According to PET-OMat-S (machine-learned potential), Ag1 Au1 In2 Nb2 in Amm2, No. 38 has an energy of mixing from NbAuIn and NbAgIn in the P63/mmc structure of 0.848 meV/atom.